{"compound": "ferroelectric Pca2_1 Hf0.5Zr0.5O2(001) film sandwiched between O-terminated IrO2(100) electrodes under short-circuit conditions", "system": "8 cation planes thick, ordered alloy, rutile IrO2 strained to fit the film, abrupt single-domain model, polarization counted from cubic fluorite, with 1/2 O removed for each outermost cation at its top interface, polarized away from the top interface", "method": "r2SCAN+rVV10", "remark": "not checked against measurements; the reference film became distorted at an interface; includes any change in the interface's reconstruction", "energy change from the stoichiometric interface (relative to O2 at 0 K, uncorrected) [eV per O removed]": 2.66}
{"compound": "a shorted capacitor of polar (Pca21) HfO2 (001) between W(110) electrodes", "system": "8 cation planes thick, bcc W strained to fit the film, abrupt single-domain model, polarization counted from cubic fluorite, with 1 O removed for each outermost cation at its top interface, polarized away from the top interface", "method": "PBEsol on r2SCAN+rVV10 geometries", "remark": "not checked against measurements; includes any change in the interface's reconstruction", "energy change from the stoichiometric interface (relative to O2 at 0 K, uncorrected) [eV per O removed]": 4.23}
{"compound": "short-circuited Ir(111)/Hf0.5Zr0.5O2(111)/Ir(111) capacitor with the film in the ferroelectric Pca2_1 phase", "system": "6 cation planes thick, ordered alloy, fcc Ir strained to fit the film, abrupt single-domain model, polarization counted from cubic fluorite, with 1 O removed for each outermost cation at its top interface, polarized away from the top interface", "method": "PBEsol with a finer k-mesh on r2SCAN+rVV10 geometries", "remark": "not checked against measurements; includes any change in the interface's reconstruction", "energy change from the stoichiometric interface (relative to O2 at 0 K, uncorrected) [eV per O removed]": 3.18}